DFT results

Within RPBE, a Co_Ta center in cubic Ta [No. 229] (remark: it's magnetic in only some functionals) is found to have a μ_Co of the defect atom (local, > 0 if aligned with the cell moment) of 0.00 μB. Within RPBE, Co on Al's site in Al3Ti [I4/mmm] (the 4d Al site, D022 structure) (remark: it's magnetic in only some functionals) is found to have a μ_Co of the defect atom (local, > 0 if aligned with the cell moment) of 1.07 μB. A Co_Ti center in orthorhombic SiTi [No. 62] was studied in DFT (PBEsol) (remark: it's magnetic in only some functionals), where its μ_Co of the defect atom (local, > 0 if aligned with the cell moment) equals 0.00 μB.